Calculated properties

low quartz (SiO2), Se-for-O substitution, net spin 2 μB at charge +2 and 1 μB at charge +1, in a metastable form at charge +2 / r²SCAN (remark: one vibration describes it poorly; from an extrapolated curve; such values missed their lab check) / Huang–Rhys factor in charge state +2, starting from the geometry of charge state +1: 36
monoclinic HfO2, interstitial Cu, net spin 1 μB at charge +2 and 0 μB at charge +1 / r²SCAN (remark: one vibration describes it poorly; such values missed their lab check) / Huang–Rhys factor in charge state +2, starting from the geometry of charge state +1: 71 / ħΩ (charge +2, +2/+1 configuration coordinate): 21 meV / Huang–Rhys factor in charge state +1, starting from the geometry of charge state +2: 67 / ħΩ (charge +1, +2/+1 configuration coordinate): 17 meV / free-to-bound emission linewidth at 0 K (electron capture in charge state +2): 0.39 eV
InGaZnO4 in P2/m, pair made of a Sn-for-Ga substitution and interstitial H, with its cations ordered, net spin 1 μB at charge +1 and 0 μB at charge 0, in a metastable form at charge +1 / HISS (remark: one charge is never the lowest (negative U); the pair isn't bound at some charges; one vibration describes it poorly; such values missed their lab check) / Huang–Rhys factor in charge state +1, starting from the geometry of charge state 0: 48 / ħΩ (charge +1, +1/0 configuration coordinate): 26 meV / Huang–Rhys factor in charge state 0, starting from the geometry of charge state +1: 56 / ħΩ (charge 0, +1/0 configuration coordinate): 33 meV
diamond cubic Si in Fd-3m, Te on Si's site next to a vacancy of Si, net spin 1 μB at charge -1 and 0 μB at charge -2 / DD-r2SCAN (remark: it has rearranged away from the named sites; one vibration describes it poorly; such values missed their lab check) / Huang–Rhys factor in charge state -1, starting from the geometry of charge state -2: 34 / ħΩ (charge -1, -1/-2 configuration coordinate): 8 meV / Huang–Rhys factor in charge state -2, starting from the geometry of charge state -1: 46 / ħΩ (charge -2, -1/-2 configuration coordinate): 7 meV / PL FWHM (0 K, hole capture, initial charge -2): 0.03 eV